clean (0001) surface of ruthenium, surface Ru atom (bonded to 9 Ru, and to O of the adsorbate; 0.1 Å above the adsorbate-free surface's top heavy atom; one of 3 alike) beside intact adsorbed Hf(OEt)4, surface concentration Γ = 0.63 nm⁻² by r²SCAN+rVV10 → smallest bonded Ru–Ru distance 2.62 Å, longest Ru-Ru bond distance 2.76 Å, Ru–O bond length to the adsorbate 2.15 Å
hydroxylated monoclinic HfO2(001), with 7.6 bridging OH per nm², then modified (OH replaced by F: 0.9 per nm²), recoil ejection of HfF from the surface, kick along the outward normal to the group HfF as a whole with ligands that it shared with its neighbours, which has 5 Hf-O and 1 F-Hf bonds to the surface and whose Hf lies 1.75 Å below the highest atom, 1.06 nm² cell at 0 K, one trajectory after a recoil of 17.99 eV, the departing fragment being the kicked atoms with any ligands that hung on them, less any that have broken away by r²SCAN molecular dynamics (remark: may be off, as the trajectory didn't conserve energy well) → peak force opposing the fragment's departure 6.80 eV/Å, rise of the departing fragment at the peak restoring force 0.48 Å
OH adsorbed on the Rh(100) surface by optB88-vdW//rev-vdW-DF2 (remark: the same calculation in rev-vdW-DF2 missed its lab check) → reaction energy of formation from gaseous H2O and gaseous H2 -0.36 eV
the reaction Ru(CO)5* → Ru(CO)4* + CO* on Al-terminated RuAl(100) precovered with 5.0 C2H5 per nm², 1.61 nm² cell by optB88-vdW//rev-vdW-DF2 (remark: the same calculation in rev-vdW-DF2 missed its lab check on clean surfaces' barriers) → barrier height from the adsorbed reactant to the transition state 1.22 eV, transition-state energy referenced to the vapour-phase reactant 0.47 eV, change in transition-state energy from the clean surface, with both energies relative to the gas 2.49 eV